Calculated properties

Formula; Case; Functional; Remark; Result
vacancy on a Ge site near the interface of pseudomorphic Ge on (001) Si; 0.7 Å into the Ge from interface 1, at a site bonded to 2 Ge + 2 Si; TASK; "one site in one model; the same calculation in HSE06 missed its lab check"; trap energy E_T − E_V for the -1/-2 transition, referenced to the Ge valence band 0.14 eV
interstitial hydrogen near the interface between GeO₂ and Ge(110); 1.3 Å from interface 2 in a-GeO₂, bonded to 1 O for q = +1 and to 1 O for q = -1; HISS; "one site in one model; one charge is only metastable; its rebonding leaves an atom further out short of a bond; the H stays a proton, with its electrons on the stack's own atoms; the same calculation in HSE06 missed its lab check"; trap energy E_T − E_V for the +1/0 transition, referenced to the Ge valence band 1.16 eV
germanium vacancy close to the Ge(001)/Al₂O₃ interface; in Ge, 3.3 Å from interface 1 (upper Ge(001) face in contact with Al₂O₃), site coordinated by 4 Ge; r²SCAN; "one site in one model; the defect moves or rebonds away from this site; its rebonding leaves an atom further out short of a bond; not converged with the cell's size; a charge may be bound only by the small cell; the same calculation in HSE06 missed its lab check"; trap energy E_T − E_V for the -1/-2 transition, referenced to the Ge valence band 0.24 eV
near-interface O vacancy in SiO₂/Ge(001); Ge side of interface 2, 0.4 Å in, site bound to 2 Ge; r²SCAN; "one site in one model; one charge is only metastable; the same calculation in HSE06 missed its lab check"; "trap energy E_T − E_V for the 0/-1 transition, referenced to the Ge valence band 1.47 eV; trap energy E_T − E_V for the 0/-2 transition, referenced to the Ge valence band 0.85 eV"